Ir(111) with one fcc-bound O atom per four top-layer Ir atoms (2×2 periodicity), Br atom (in Br3Ti; bonded to Ti) of reacted TiBr4 (split into Br3Ti (on Ir and O) and Br (on Ir)), coverage 0.98 × 10¹⁴ cm⁻² | r2SCAN ΔSCF on r2SCAN+rVV10 geometries (remark: its lab check passed, but had no case like this; other products may be lower) | binding energy of the Br 3d5/2 photoemission line (zero at the Fermi level, calibrated using one measured line): 67.93 eV
bare (-111) surface of monoclinic ZrO₂, Br atom (bonded to 2 Zr of the surface) of reacted SiBr4 (split into Br3Si (on O and Zr) and Br (on Zr)), coverage 0.75 × 10¹⁴ cm⁻² | r2SCAN ΔSCF on r2SCAN+rVV10 geometries (remark: its lab check passed, but had no case like this; other products may be lower) | Br 3d5/2 binding energy (referenced to the vacuum level of the adsorbate-free surface, calibrated to one measured line): 73.40 eV
pristine Cu(111), Br atom (bonded to 3 Cu of the surface; one of 3 alike) of reacted SbBr3 (split into Sb (on Cu) and 3 × Br (on Cu)), coverage 1.14 × 10¹⁴ cm⁻² | RPBE ΔSCF on r2SCAN+rVV10 geometries (remark: its lab check passed, but had no case like this; other products may be lower) | binding energy of the Br 3d5/2 photoemission line (zero at the Fermi level, calibrated using one measured line): 68.79 eV
bare (-111) surface of monoclinic HfO₂, Br atom (bonded to 2 Hf of the surface) of reacted SiBr4 (split into Br3Si (on Hf and O) and Br (on Hf)), coverage 0.76 × 10¹⁴ cm⁻² | HSE06 ΔSCF on r2SCAN+rVV10 geometries (remark: its lab check passed, but had no case like this; other products may be lower) | Br 3d5/2 binding energy (referenced to the vacuum level of the adsorbate-free surface, calibrated to one measured line): 73.55 eV
AlN (10-10) face with all top aluminum sites singly occupied by OH and all top nitrogen sites singly occupied by hydrogen, Br atom (no bond to the surface; accepting 2 H bonds from N, accepting 2 H bonds from O) of reacted HBr (split into Br (with no bond to the surface) and H (on O)), coverage 1.08 × 10¹⁴ cm⁻² | PBEsol ΔSCF on r2SCAN+rVV10 geometries (remark: its lab check passed, but had no case like this; the surface is metastable, as it has a lower form; other products may be lower) | Br 3d5/2 binding energy (referenced to the vacuum level of the adsorbate-free surface, calibrated to one measured line): 73.00 eV
OH-terminated anatase TiO₂(001) (4.7 terminal OH nm⁻²), Br atom (in Br3Ti; bonded to Ti; accepting an H bond from O) of the adsorbed product of the step O-H* + TiBr4 → O-TiBr3* + HBr, coverage 0.78 × 10¹⁴ cm⁻² | HSE06 ΔSCF on r2SCAN+rVV10 geometries (remark: its lab check passed, but had no case like this; the real surface's full reconstruction is left out; the product may have lower forms) | Br 3d5/2 binding energy (referenced to the vacuum level of the adsorbate-free surface, calibrated to one measured line): 74.66 eV